HSE06 ΔSCF on r2SCAN geometries predicts that the nearest metal to an H on metal at an O vacancy holding one H (charge +1) in non-crystalline In–Ga–Zn oxide with [In]:[Ga]:[Zn] = 5:1:3 (remark: not checked against measurements; a learned potential made the glass; without the cell's charged background, about 0.2 eV higher per unit of positive charge) has an average Ga 2p binding energy shift for 4 sites occupied by Ga, with respect to the Ga average in the defect-free film of 0.47 eV, a Ga 2p BE shift vs. the defect-free film's Ga mean (lowest of 4 Ga sites) of 0.21 eV and an Eb(Ga 2p, highest of 4 Ga sites) − Eb(Ga 2p, defect-free film mean) of 0.76 eV.
DD-r2SCAN predicts that Ga on Zn's site next to a vacancy of O in InGaZnO4 in P2/m (with its cations ordered, on the O site with 3 In + 1 Zn neighbours at a mean 2.12 Å, net spin 1 μB at charge +2 and 0 μB at charge +1, in a metastable form at charge +1) (remark: one charge is never the lowest (negative U); the pair isn't bound at some charges; such values missed their lab check) has a Franck–Condon relaxation energy in charge state +2 after a vertical transition from charge state +1 of 1.60 eV and a Franck–Condon relaxation energy in charge state +1 after a vertical transition from charge state +2 of 1.06 eV.
r2SCAN-D4//ωB97X-D3(BJ) predicts that the gas-phase dissociative electron attachment e⁻ + BBr3(PMe3) → BBr3⁻ + PMe3 (remark: not checked against measurements) has a thermochemical reaction threshold ΔE(0 K) of 0.51 eV.
a collision-limit estimate on ωB97M-V//PBE0-D3(BJ) predicts that the gas-phase reaction [Mo(OiPr)4]2 → 2 Mo(OiPr)4 (remark: not checked against measurements; a ground state's spin is unsure) has an upper bound on log10(k∞/s⁻¹) at 200 °C of 0.7, an upper bound on log10(k∞/s⁻¹) at 300 °C of 4.5 and an upper bound on log10(k∞/s⁻¹) at 400 °C of 7.2.
optB88-vdW//rev-vdW-DF2 gives the surface reaction Nb(CH3)3Cl2* + H* → Nb(CH3)2Cl2* + CH4* on the Si-terminated NbSi2(10-12) surface (remark: the same calculation in rev-vdW-DF2 missed its lab check) a reaction barrier referenced to the separately adsorbed reactants of 0.81 eV.
LC-ωPBE-D3(BJ)/SMD//B3LYP-D4 gives the aqueous oxidation of the Ge-Si bond of GeH(SiH3)F-SiH3 (a cluster model of SiGe) by HO2⁻ (3 further explicit waters, etchant at 1 mol/L, multistep oxidation) (remark: this method missed its lab check; the change with temperature is unreliable; ωB97M-V's barriers for Ge and SiGe are far above those from measured etch rates) a log10 of the Eyring rate constant per bond (s⁻¹) at 80 °C and 1 M etchant of 2.3.
PBEsol on rescaled r2SCAN geometries gives the B–vacancy complex in Cu in Fm-3m (B next to 12 Cu, including the vacancy's formation, B taken from α-rhombohedral B) (remark: not checked against measurements) a solution energy without ZPE correction of 1.76 eV.
ωB97X-D3(BJ) gives gaseous Os(OH)3⁻ (singlet, anion of: trihydroxoosmium) (remark: a ground state's spin is unsure) a zero-point energy correction of 1.133 eV, a lowest vibrational frequency in the harmonic approximation of 176 cm⁻¹ and a maximum harmonic vibrational wavenumber of 3715 cm⁻¹.
rev-vdW-DF2 gives the reaction cyclo[CH(SiCl)CHCHCHCH]* → cyclo[CH(Si)CHCHCHCH]* + Cl* on Mo/Si-terminated tetragonal MoSi2(110) (remark: not checked against measurements) a ΔE_rxn (species adsorbed separately) of 0.22 eV.
B2GP-PLYP-D3(BJ)//ωB97X-D3(BJ) predicts that the gas-phase dissociative ionization e⁻ + GaMe3(OMe2) → GaMe3⁺ + Me2O + 2 e⁻ (remark: not checked against measurements) has a thermochemical reaction threshold ΔE(0 K) of 9.09 eV.
HSE06-D3(BJ)//r2SCAN+rVV10 gives the ligand transfer F* + Zn(CH3)2 → CH3* + ZnF(CH3), which hands CH3 to a top Hf atom (originally bonded to 5 F and 1 O) on a-HfO2 with an areal fluorine density of 6.7×10¹⁴ cm⁻² (1.19 nm² cell) (remark: not checked against measurements; one patch of a glass that a learned potential made; the surface is metastable, as it has a lower form) a pre-reaction adsorption energy, negative for a bound state of -1.04 eV, an overall reaction energy, separated reactants to separated products of 1.13 eV, a ΔE from separated reactants to adsorbed products, prior to desorption of 0.03 eV and a reaction energy of the product desorption step of 1.10 eV.
unimolecular rate theory on CCSD(T)//PBE0-D3(BJ) predicts that gaseous Al(CH3CH(CH2)CH3)2(dmap) (10 Pa in 100 Pa of N2, dmap: 1-dimethylamino-2-propoxide) (remark: the same calculation in ωB97M-V missed its lab check on main-group rates) has a log10 k_uni (k_uni in s⁻¹, summed over all one-step decomposition channels) at 100 °C of -12.4, a log10 k_uni (k_uni in s⁻¹, summed over all one-step decomposition channels) at 200 °C of -7.0, a log10 k_uni (k_uni in s⁻¹, summed over all one-step decomposition channels) at 300 °C of -3.5, a log10 k_uni (k_uni in s⁻¹, summed over all one-step decomposition channels) at 400 °C of -1.0 and a T_dec (total one-step unimolecular decomposition rate = 0.01 s⁻¹) of 355 °C.
scalar-relativistic r2SCAN gives the O–I pair (neutral atoms, isolated) (lowest electronic state found, relative to the separate atoms) (remark: not checked against measurements) a V(r = 0.5 Å) of 854.8 eV, a V(r = 0.6 Å) of 483.8 eV, a V(r = 0.7 Å) of 291.3 eV, a V(r = 0.8 Å) of 183.3 eV, a V(r = 0.9 Å) of 116.3 eV and a V(r = 1 Å) of 70.55 eV.
rev-vdW-DF2//r2SCAN+rVV10 predicts that the reaction Cl* + H* → HCl(g) (recombinative desorption) at two neighbouring rebonded atoms at a step's foot (Ge-Cl and Ge-H) on otherwise clean Si(001)-2×1 with rebonded SB steps (4.73 nm² cell) (remark: r2SCAN+rVV10 missed its lab check on barriers; a structure isn't fully relaxed; no saddle was found; the steps were kept buckled, though a level form with spins is lower in some methods) has a ΔE‡ of 1.79 eV.
DFT-r2SCAN gives polar orthorhombic Hf0.5Zr0.5O2 (space group 29) with cation-site Ca at 3.12% and compensating O vacancies on 1.56% of the O sublattice ((111) film at -1% biaxial strain, one quasi-random Zr16Hf15CaO63 cell, uniform polarization reversal with the polar and spacer layers swapping roles) (remark: the same calculation in r2SCAN+rVV10 missed its lab check; real films switch at far lower fields) a forward-switching intrinsic Ec, from the steepest gradient of the energy–polarization path of 9.7 MV/cm and a homogeneous-switching coercive field from the path's steepest slope, backward of 8.6 MV/cm.
r2SCAN ΔSCF predicts that the C(N)–Ge(Al) center in w-AlN (charge 0, atom: Ge with 1 C at 1.85 Å and 3 N at 1.91 to 1.92 Å, part of the defect) (remark: such values missed their lab check) has a Ge 2p core-level binding energy shift relative to substitutional Ge on the Al site in charge state +1 of -1.30 eV, a Ge 2p BE shift due to initial-state effects, relative to the Ge-on-Al defect at q = +1 of -1.18 eV and a Ge 2p XPS shift due to final-state effects (referenced to germanium substituting for aluminum in the +1 charge state) of -0.12 eV.
BEEF-vdW on rescaled rev-vdW-DF2 geometries gives a single Mg-for-Ir substitution 4.4 Å under the mixed Al–Ir termination of IrAl(110) (remark: the same calculation in rev-vdW-DF2 missed its lab check on pure metals) a substitutional energy of Mg at the Ir site (μ_Mg and μ_Ir from the pure solids) of 1.94 eV.
r2SCAN+rVV10 predicts that Ti(OiPr)4 adsorbed on Ru(0001), with a quarter layer of O in hcp hollows (2×2) (coverage 0.57 per nm², intact) has a surface deformation energy of 0.61 eV, an adsorbate preparation energy of 2.65 eV, an interaction term of the adsorption energy, with adsorbate and surface in their deformed geometries of -5.95 eV and an Ec^nl contribution to E_ads of -1.54 eV.
B2GP-PLYP-D3(BJ)//ωB97X-D3(BJ) gives the gas-phase diatomic MgH dissociating to Mg + H (remark: not checked against measurements) a BDE at 0 K of 1.23 eV.
HISS gives a S(Si) center in 4H-SiC (on the quasi-cubic site of Si, net spin 0 μB at charge 0 and 1 μB at charge -1, in a metastable form at charge 0) (remark: such values missed their lab check) a photoluminescence linewidth at 0 K for recombination of a valence-band hole with the defect in charge state -1 of 0.50 eV.
HSE06 + Boltzmann transport with a constant mean free path predicts that hexagonal TaB2 (r2SCAN structure) (remark: the same calculation in r2SCAN missed its lab check) has a nH(295 K) from the magnitude of the mean Hall coefficient of 5.57 ×10²² cm⁻³ and a Hall mobility μH at 295 K per nanometer of mean free path of 1.95 cm2/V·s.
r2SCAN+rVV10 predicts that an unsupported (-201) nanosheet of 10 cation layers taken from the θ polymorph of Al2O3 (C2/m) (indexed on a 11.8 × 2.9 × 5.6 Å cell, bare) (remark: not checked against measurements; the k-mesh can miss a band edge) has an IP (average of both sides) of 7.93 eV, an EA (average of both surfaces) of 2.82 eV and a calculated bandgap (counting any surface states) of 5.11 eV.
r2SCAN+rVV10//PBE0-D3(BJ) predicts that the gas-phase reaction Al(CH3)2I → Al(CH2)I + CH4 (remark: the same calculation in ωB97M-V missed its lab check on main-group barriers) has an enthalpy of activation at 298 K for a single step of 312.8 kJ/mol.
ωB97M-V//ωB97X-D3(BJ) predicts that the gas-phase ion-pair formation e⁻ + InMe2(OtBu) → InMe2⁺ + OtBu⁻ + e⁻ (remark: not checked against measurements) has a thermochemical reaction threshold ΔE(0 K) of 7.52 eV.
HSE06 (relaxed in HSE06) predicts that N on O's site in amorphous In-Ga-Zn oxide (In:Ga:Zn = 10:1:1) (at an O site originally bonded to In at 2.07 Å, In at 2.10 Å, In at 2.16 Å) (remark: a learned potential made the glass; not checked against measurements, and a related check on crystals missed; one site in one model) has an O-vacancy filling reaction energy vs. ½N2 (q_empty = 0, q_filled = -1, EF at CBM, favorable below zero) of 1.56 eV.
transition-state theory on rev-vdW-DF2//r2SCAN+rVV10 (no better than guessing on published processes) gives the initial uptake of bis(ethylcyclopentadienyl)ruthenium after the inhibitor thiophene (100 Pa; a layer with a one-molecule gap in each cell wherever it stays) on Ru(0001) (bare) against a-Si3N4 terminated by NH2 at 4.3 per nm² and NH at 4.3 per nm² (precursor at 10 Pa) (remark: this method missed its lab check on sticking probabilities; first steps on ideal surfaces, not a film's selectivity; one patch of a glass that a learned potential made; the slab has a lower form; this approach missed its lab check on selectivity; uptake on Ru(0001) may be too high; uptake on Si3N4 is rough) a log10(R_Ru(0001)/R_Si3N4) for uptake at 150 °C of 23.6, a log10(R_Ru(0001)/R_Si3N4) for uptake at 250 °C of 19.1 and a log10(R_Ru(0001)/R_Si3N4) for uptake at 350 °C of 16.0.
scalar-relativistic PBE0 predicts that the Tc–Tl pair (neutral atoms, isolated) (lowest electronic state found, head-on collision, by centre-of-mass energy) (remark: not checked against measurements; lacks spin-orbit coupling, which matters here) has a r_min at 1 eV of 2.106 Å, a r_min at 3 eV of 1.993 Å, a r_min at 10 eV of 1.792 Å, a r_min at 30 eV of 1.545 Å and a r_min at 100 eV of 1.246 Å.
DFT-r2SCAN predicts that a W(Hf) center in Hf in P63/mmc has a magnetic moment on the W atom of 0.0 Bohr magnetons, a relaxation volume of -7.7 Å^3 and a nearest W–Hf separation of 2.93 Å.
transition-state theory on optB88-vdW//r2SCAN+rVV10 gives (2,4-dimethylpentadienyl)(ethylcyclopentadienyl)ruthenium adsorbed on a full inhibitor layer of acetic acid (bound by AcOH + OH* → C2H3O2* + H2O; 3.4 per nm²), less one molecule per cell, on amorphous SiO2 with 4.1 OH per nm² (1.45 nm² cell, gas at 10 Pa) (remark: not checked against measurements; one patch of a glass that a learned potential made; the slab has a lower form; with estimated vibrations) a log10 θ_mol,eq (fractional, non-reactive) at 250 °C of -5.6.
HSE06 + one-dimensional multiphonon theory gives a V(O) center in beta-Ga2O3 (on the O site with 4 Ga neighbours at a mean 2.01 Å, net spin 0 μB at charge +2 and 1 μB at charge +1, in a metastable form at charge +1) (remark: one charge is never the lowest (negative U); from an extrapolated curve; near or past the s-wave limit, so it only shows fast capture; such values missed their lab check badly, and real capture can be far faster) an electron capture cross section by direct multiphonon emission at 300 K for the defect in charge state +2 of 3.4e-13 cm², an electron capture cross section by direct multiphonon emission at 150 K for the defect in charge state +2 of 1.9e-13 cm², an electron capture cross section by direct multiphonon emission at 450 K for the defect in charge state +2 of 4.4e-13 cm², an electron capture coefficient Cn at 300 K by direct multiphonon capture, initial charge state +2 of 7.6e-06 cm³/s and an apparent activation energy for thermally activated electron capture, from σn(T) near 300 K, capture at charge +2 of 0.02 eV.
scalar-relativistic r2SCAN gives the P–Ar pair (neutral atoms, isolated) (lowest electronic state found, spin-unrestricted) an expectation value of S² at a separation of 1.6 Å of 0.76, an expectation value of S² at a separation of 1.8 Å of 0.76, an expectation value of S² at a separation of 2 Å of 0.76, an expectation value of S² at a separation of 2.2 Å of 0.76, an expectation value of S² at a separation of 2.4 Å of 3.75 and an expectation value of S² at a separation of 2.6 Å of 3.75.
CCSD(T)//PBE0-D3(BJ) predicts that the gas-phase reaction [InH]2 → 2 InH (remark: not checked against measurements) has a dissociation enthalpy ΔH at 298 K of 111.9 kJ/mol.